unpassivated silicon (100) in the p(2×2) tilted-dimer structure, B atom (in BF2; bonded to 2 F, and to Si of the surface) of reacted BF3 (split into BF2 (on Si) and F (on Si)), surface concentration Γ = 0.85 nm⁻² by r2SCAN ΔSCF on r2SCAN+rVV10 geometries (remark: not checked against measurements; other products may be lower; less sure, as electrons probably drifted into a level that the hole pulls down) -> shift in B 1s core ionisation energy relative to boron attached to 3 F in BF3 gas -5.52 eV, core-hole screening part of the B 1s CLS relative to B coordinated to 3 F in an isolated BF3 molecule -4.15 eV
h-BN, H_i, at the measured lattice, charge +1, atom: B with 3 N at 1.42 to 1.53 Å, 2.0 Å from the defect by r2SCAN ΔSCF (remark: such values missed their lab check, which had only other elements) -> ΔEB(B 1s) relative to the perfect crystal 1.71 eV, initial-state B 1s binding-energy shift with respect to the pristine crystal 1.78 eV, final-state contribution to the B 1s core-level shift relative to the perfect crystal -0.07 eV
alpha-quartz SiO2 (P3221, no. 154), B_Si–F_O complex, charge 0, atom: B with 3 O at 1.36 to 1.37 Å, part of the defect by HSE06 ΔSCF on r2SCAN geometries (remark: such values missed their lab check, which had only other elements) -> B 1s BE shift referenced to the boron-on-silicon defect with charge -1 1.57 eV
cubic BAs (F-43m), interstitial H, charge -1, atom: B with 1 H at 1.20 Å and 3 As at 2.02 Å, 1.2 Å from the defect by r2SCAN ΔSCF (remark: such values missed their lab check, which had only other elements) -> ΔEB(B 1s) relative to the perfect crystal -1.30 eV, initial-state B 1s binding-energy shift with respect to the pristine crystal -1.42 eV, final-state contribution to the B 1s core-level shift relative to the perfect crystal 0.12 eV